First-principles data

transition-state theory on rev-vdW-DF2//r2SCAN+rVV10 gives the etch step (*Si)2SiF2 + HCl(g) → (*Si)SiClF2 + *SiH (HCl breaking the Si-Si back bond; once the site has reacted with 1 F2) on Si(100)-(2×1), with one F on each dimer atom (1.18 nm² cell) (remark: r2SCAN+rVV10 missed its lab check on barriers) a log10 of the rate of passage through the TS in s⁻¹ per free site from the gas-phase reactant at 1 Torr and 25 °C of -19.9, a log10 of the rate of passage through the TS in s⁻¹ per free site from the gas-phase reactant at 1 Torr and 250 °C of -10.1, a log10 of the rate of passage through the TS in s⁻¹ per free site from the gas-phase reactant at 1 Torr and 600 °C of -4.7, a log10 of the rate constant in s⁻¹ for reaction from the adsorbed state at 25 °C of -13.4 and a log10 of the rate constant in s⁻¹ for reaction from the adsorbed state at 250 °C of -2.6.

transition-state theory on HSE06-D3(BJ)//r2SCAN+rVV10 predicts that the reaction O-HfBr3* + NH3 → O-HfBr2(NH2)* + HBr (co-reactant's ligand exchange; following O-H* + HfBr4 → O-HfBr3* + HBr; the grafted Hf is bonded to one O and one OH of the surface) on OH-terminated α-cristobalite SiO2(101), 4.9 single SiOH/nm² (lateral cell area of 1.63 nm²) (remark: r2SCAN+rVV10 missed its lab check on barriers; the products lie above the transition state) has a log rate (base 10, s⁻¹ per free site) with the gas at 1 Torr as the initial state, at 300 °C of -3.3, a log rate (base 10, s⁻¹ per free site) with the gas at 1 Torr as the initial state, at 400 °C of -2.6, a log10 of the rate constant in s⁻¹ from the adsorbed state at 100 °C of -9.7, a log10 of the rate constant in s⁻¹ from the adsorbed state at 200 °C of -5.0, a log10 of the rate constant in s⁻¹ from the adsorbed state at 300 °C of -2.0 and a log10 of the rate constant in s⁻¹ from the adsorbed state at 400 °C of 0.1.